Simulation summary

| formula | system | functional | remark | optimal packing density in terms of energy per molecule, comparing 3.13 and 3.91 [molecules/nm²] |
|---|---|---|---|---|
| Si(111), with one OH on each top Si atom | ordered monolayer of the silanetriol C12H28O3Si (O-H* + R-Si(OH)3 → O-Si(OH)2R* + H2O, R = dodecyl) | optB88-vdW on rev-vdW-DF2 geometries | this kind of calculation missed its lab check; the silanes aren't cross-linked | 3.13 |